{"formula": "lone Cu adatom on two epitaxial Ru monolayers strained to the in-plane lattice of the underlying Ir(111)", "xc": "transition-state theory on PBEsol with r²SCAN+rVV10's prefactor", "remark": "not checked against measurements; the added element's arrangement is assumed; only a scale, as the barrier is under 3 kT", "hopping rate per path in the easiest direction at 250 °C [s⁻¹]": 1.3e+11, "hopping rate per path in the easiest direction at 400 °C [s⁻¹]": 2.5e+11}
{"formula": "isolated Ru adatom on Cu(100) whose top layer contains Au at a fraction of 1/4", "xc": "transition-state theory on r²SCAN+rVV10", "remark": "not checked against measurements; the adatom is metastable, as it's lower once it enters or rearranges the surface; the added element's arrangement is assumed", "hopping rate per path in the easiest direction at 25 °C [s⁻¹]": 390, "hopping rate per path in the easiest direction at 100 °C [s⁻¹]": 41000, "hopping rate per path in the easiest direction at 250 °C [s⁻¹]": 8.3e+06, "hopping rate per path in the easiest direction at 400 °C [s⁻¹]": 1.6e+08}
{"formula": "single Fe adatom on the Co(0001) surface", "xc": "transition-state theory on r²SCAN+rVV10 with RPBE's prefactor", "remark": "this method missed its lab check on barriers", "hopping rate per path in the easiest direction at 25 °C [s⁻¹]": 3.7e+10, "hopping rate per path in the easiest direction at 100 °C [s⁻¹]": 8.6e+10}
{"formula": "single H adatom on the adsorbate-free Ti-terminated TiN(111) face", "xc": "transition-state theory on RPBE with rev-vdW-DF2's prefactor", "remark": "the same calculation in r2SCAN+rVV10 missed its lab check on barriers; the program warned about an electronic state; the slab's magnetism may be an artefact", "hopping rate per path in the easiest direction at 25 °C [s⁻¹]": 2.6e+07, "hopping rate per path in the easiest direction at 100 °C [s⁻¹]": 3.9e+08, "hopping rate per path in the easiest direction at 250 °C [s⁻¹]": 8.6e+09, "hopping rate per path in the easiest direction at 400 °C [s⁻¹]": 4.9e+10}